Q: What does r2SCAN give for LaBiRu2O7 [Imma, no. 74]?
A: The volume magnetization μ0M is 0.003 T and the Fermi-level spin polarization is -1 %.

Q: What does r2SCAN give for Ba [Im-3m, no. 229]?
A: The B0 is 8 GPa.
As measured, it has a bulk modulus of 10.3 GPa (bcc).

Task: estimate the r2SCAN+rVV10 result for FrLi2Te2 [P4/nmm, no. 129].
Answer: D(EF) with spin-orbit interaction 0.13 per eV per atom

Q: What does r2SCAN give for IrPt2 [I4/mmm]?
A: The mean Bader charge on iridium atoms is 0.14 e and the mean Bader charge on platinum atoms is -0.07 e.

Task: estimate the r2SCAN result for Sc3P2 [Pnma, no. 62].
Answer: number of electrons in occupied 3d states per Sc atom 1.9, EF-referenced center of mass of the occupied Sc 3d partial DOS -2.14 eV, number of electrons in occupied 3p states per P atom 4.1 and EF-referenced center of mass of the occupied P 3p partial DOS -3.44 eV

Task: estimate the HSE06 result for Rb2CePa2Te6 [C2/m, no. 12].
Answer: calculated Eg (direct) 0.07 eV

Q: What does r2SCAN+rVV10 give for Fr2Ag2TiSe4 [C222]?
A: The Fr-site Vzz is -13.3 ×10²¹ V/m², the Fr-site field-gradient asymmetry parameter is 0.45, the Ti-site Vzz is -1.26 ×10²¹ V/m², the Ti-site field-gradient asymmetry parameter is 0.12, the magnitude of CQ(Ti) is 7.50 MHz and the highest ν_NQR(Ti) is 1.60 MHz.

Task: estimate the r2SCAN result for Zr6Pt7Al16 [Fm-3m, no. 225].
Answer: mean Bader charge on zirconium atoms 1.19 e, mean Bader charge on platinum atoms -4.54 e and mean Bader charge on aluminum atoms 1.54 e

Q: What does r2SCAN give for TiNb2Au [P4mm]?
A: The shear modulus is 48.3 GPa, the E is 132 GPa, the Poisson's ratio ν is 0.37, the crystallographic density Dx is 10.2 g/cm³, the bulk modulus under hydrostatic loading is 164 GPa and the Ranganathan–Ostoja-Starzewski anisotropy index is 0.11.

Q: What does r2SCAN+rVV10 shifted to the HSE06 gap give for Cs4Tc6S13 [C2/c, no. 15]?
A: The calculated absorption onset relative to the band gap is 0.08 eV, the direct optical absorption onset E_onset at 10 μm⁻¹ is 2.15 eV, the coefficient of direct absorption for 589 nm light is 6.5 per μm and the photovoltaic efficiency limit of a 0.5 μm film from direct optical transitions is 26.6 %.

Q: What does r2SCAN give for Zr2Au3Al4 [Cmce]?
A: The unscreened Drude ħω_p is 3.28 eV, the minimum unscreened plasma energy over polarizations is 2.13 eV, the lowest bulk plasmon energy is 15.25 eV, the solar energy absorption of an opaque layer is 45 %, the light transmittance τv of a 10 nm layer is 26 % and the spectral width of the hyperbolic regime is 0.00 eV.

Q: What does r2SCAN give for Ca3Au4Al2 [C2/m, no. 12]?
A: The free-carrier plasma frequency is 3.98 eV, the rms electron group velocity at EF is 5.18 ×10⁵ m/s, the ρ0λ product is 18.0 ×10⁻¹⁶ Ω m², the ωp,min is 3.19 eV, the highest plasma frequency ωp in any direction is 4.84 eV and the product of bulk resistivity and mean free path (ρ0λ) along the optimal axis is 12.1 ×10⁻¹⁶ Ω m².